- tetragonal ZnAu$_{2}$Sc$_{2}$Mg$_{3}$ [#115], neutral vacancy on the Sc sublattice (VSc), relative to the pure elements, supercell of 32 atoms: r2SCAN E$_{f}$ 1.03 eV
- YZr2Ga [Cmcm]: HSE06 theoretical band-gap energy 0.00 eV
- orthorhombic Sn$_{2}$Pt$_{3}$ [#63], neutral vacancy on the Pt sublattice (VPt) (9-fold site), 30-atom supercell, Pt-rich conditions: HSE06 (remark: doubtful: it includes the strain energy of another functional's geometry) E$_{f}$ 1.24 eV
- Y6Zn5Sn [C2/m]: HSE06 near-Fermi-level density of states (DOS, window half-width ≈ 0.4 eV) 0.553 states/eV per atom
- monoclinic In$_{9}$Rh$_{2}$ [#14]: PBEsol formation enthalpy -0.24 eV atom⁻¹
- rhombohedral AlPd$_{2}$Ba [#166], Zn replacing Al (ZnAl), on 1 of 8 sublattice sites: r²SCAN+rVV10 near-Fermi-level density of states (DOS, window half-width ≈ 0.4 eV) 0.414 states/eV per atom
- monoclinic SnPO$_{3}$F [#14], freestanding sheet, 1-layer: vdW-DF-cx formation enthalpy -2.00 eV atom⁻¹
- beta-Y$_{2}$Si$_{2}$O$_{7}$, Ru replacing Si (RuSi), 25% Ru-doped: optB88-vdW theoretical HOMO-LUMO gap 1.074 eV
- Sr2Ag [Pnma]: r²SCAN+SOC near-Fermi-level density of states (DOS, window half-width ≈ 0.4 eV) 0.768 states/eV per atom
- trigonal Ac$_{2}$SiBr$_{2}$ [#164], freestanding sheet, 1-layer: rVV10 ionization potential (IP) 4.77 eV
- orthorhombic NiLaGe$_{2}$(0 0 1) [#63], thickness t = 8.4 Å: r2SCAN near-Fermi-level density of states (DOS, window half-width ≈ 0.2 eV) 0.514 states/eV per atom
- orthorhombic RhIrSr$_{6}$ [#38], neutral vacancy on the Sr sublattice (VSr) (site 2 of 4), relative to the pure elements, supercell of 24 atoms: HSE06 (remark: doubtful: it includes the strain energy of another functional's geometry) E$_{f}$ 1.96 eV
- tetragonal CuPd$_{2}$Ta [#123]: r2SCAN atomic volume 14.7 A^3/atom
- trigonal Ta$_{2}$BaO$_{6}$ [#162], Ru replacing Ta (RuTa), 25% Ru-doped: LDA total magnetic moment per cell 3 μ_B, maximum local spin moment 1.942 μ_B
- orthorhombic B$_{4}$PAs$_{2}$Sb [#25], N replacing P (NP), on 1 of 8 sublattice sites: r²SCAN+D3(BJ) substitution energy E$_{sub}$ 2.53 eV
- tetragonal AgFeZr$_{4}$ [#124]: EAM (force field) (remark: doubtful: it relaxed to a cell whose proportions differ from the given one's by over 8%) incompressibility 111 GPa
- triclinic In$_{3}$AlGa$_{2}$N$_{6}$ [#1]: MACE-MPA-0+D3(BJ) (machine-learned potential) Hill-averaged shear modulus G$_{H}$ 63.06 GPa, Young's modulus E in the Hill approximation 163.9 GPa, ω$_{max}$(Γ) of the simulation cell 662.0 1/cm, mixing enthalpy with respect to Cc GaAl$_{2}$N$_{3}$ and Cc GaIn$_{2}$N$_{3}$ 18.31 meV per atom, Poisson's ratio (Voigt–Reuss–Hill average) 0.299, theoretical Vickers hardness (H$_{v}$, empirical model) 9.522 GPa
- MgYNi2Ga2 [P-3m1], (10-10) surface, 7.2 Å film: PBEsol surface formation energy 1.59 J/m^2
- ScWO4 [Cmmm], (010) surface, 3.5 Å film: PET-OMat-S (machine-learned potential) surface formation energy 1.01 J/m^2
- tetragonal Ni$_{3}$RuY$_{4}$(1 1 0) [#123], thickness t = 4.7 Å: HSE06 near-Fermi-level density of states (DOS, window half-width ≈ 0.2 eV) 0.613 states/eV per atom
- hexagonal NbSe$_{2}$ [#194]: optB86b-vdW near-Fermi-level density of states (DOS, window half-width ≈ 0.4 eV) 0.636 states/eV per atom
- tetragonal Al [#139], In on a lattice site (InAl), on 1 of 36 sublattice sites: PET-OMat-S (machine-learned potential) substitution energy E$_{sub}$ 0.74 eV
- Fe2PdAl2B2 [Cmmm], (100) surface, 7.2 Å film: r2SCAN net magnetic moment μ 0.53 μ_B/atom
- hexagonal Co$_{6}$MgAsP$_{3}$ [#187], Ir replacing Co (IrCo) (4-fold site), on 1 of 18 sublattice sites: rev-vdW-DF2 (remark: doubtful: it includes the strain energy of another functional's geometry) substitution energy E$_{sub}$ 0.56 eV
- rhombohedral VInCGe [#160], freestanding sheet, 1-layer: rev-vdW-DF2 near-Fermi-level density of states (DOS, window half-width ≈ 0.2 eV) 0.481 states/eV per atom
- MoAl5 [R-3c]: r2SCAN near-Fermi-level density of states (DOS, window half-width ≈ 0.4 eV) 0.246 states/eV per atom
- Nb5Te4 [I4/m], (101) surface, 13.7 Å film: HSE06 theoretical band-gap energy 0.00 eV
- trigonal FeCs$_{2}$F$_{6}$(11$\bar{2}$0) [#164], thickness t = 9.1 Å: HSE06 electron affinity (EA) 6.00 eV
- tetragonal Ti$_{3}$Hf$_{2}$CN$_{4}$(1 1 0) [#107], thickness t = 6.5 Å: r2SCAN near-Fermi-level density of states (DOS, window half-width ≈ 0.2 eV) 0.346 states/eV per atom
- Mo2GaC MAX phase [P63/mmc], Bi substituting for Mo, 1 in 16: HSE12 near-Fermi-level density of states (DOS, window half-width ≈ 0.4 eV) 0.395 states/eV per atom
- tetragonal Mo$_{2}$LaSi$_{2}$C [#123], Sn replacing Si (SnSi), on 1 of 8 sublattice sites: LDA near-Fermi-level density of states (DOS, window half-width ≈ 0.4 eV) 0.547 states/eV per atom
- tetragonal BiYBa(0 0 1) [#139], thickness t = 9.1 Å: optB88-vdW surface formation energy 0.44 J/m^2